Computed values

r²SCAN predicts that Ba2PbB2S6 (space group C2/m, monoclinic) has a r2SCAN-calculated gap in the absence of spin-orbit effects of 1.57 eV.